We ran LAK + Landauer transport on Si at the grain boundary of a Σ13 (431)[-111] symmetric tilt bicrystal of bcc Mo (substitutional at Mo site, 0.99 solute atoms/nm²) (remark: the same calculation in r2SCAN missed its lab check on pure metals' clean boundaries; may not be converged) and found that its specific resistance added to the clean boundary's is 0.081 fΩ m², its specific resistance is 0.944 fΩ m², its mean electron reflection probability is 51.8 % and its Landauer conductance per area is 0.5492 ×10¹⁵ S/m². We ran r2SCAN + Landauer transport on Ni segregated to the Σ11 (113)[1-10] symmetric tilt GB in face-centred cubic Cu (substitutional at Cu site, 1.18 solute atoms/nm²) (remark: this method missed its lab check on pure metals' clean boundaries; the solute hardly binds there; the solute's site lies off the boundary plane; may not be converged) and found that its specific resistance added to the clean boundary's is 0.016 fΩ m², its specific resistance is 0.0811 fΩ m², its mean electron reflection probability is 8.42 % and its Landauer conductance per area is 1.038 ×10¹⁵ S/m². We ran r2SCAN + Landauer transport on Sn at the (11-21)[1-100] symmetric tilt grain boundary in hcp Ru (substituting for Ru, 2.39 solute atoms per nm²) (remark: this method missed its lab check on pure metals' clean boundaries; may not be converged) and found that its specific resistance added to the clean boundary's is 0.163 fΩ m², its specific resistance is 0.559 fΩ m², its mean electron reflection probability is 46.7 % and its Landauer conductance per area is 0.8357 ×10¹⁵ S/m².